Simulation summary

formula  symmetry  case  theory  result
Rh2Cu  P-3m1, trigonal  neutral Cu vacancy, 27-atom cell, Rh-rich  r2SCAN+D3(BJ)  formation energy E_f 1.9 eV
Ni4Zn  R-3m, rhombohedral  neutral antisite Zn on the Ni sublattice (next to 9 Ni and 3 Zn), 35-atom cell  PBEsol  DOS near EF (about ±0.4 eV) 1.246 states/eV per atom; electron spin polarization in an energy window around EF -41.48 %; cell spin magnetic moment 10.42 μ_B; largest on-site spin moment 0.599 μ_B
CaIn3Bi2  C2/c  -  r2SCAN  DOS near EF (about ±0.4 eV) 0.348 states/eV per atom
Hf6In2S  Fm-3m  (111) surface, 5.3 Å film  PBEsol  electron work function 4.2 eV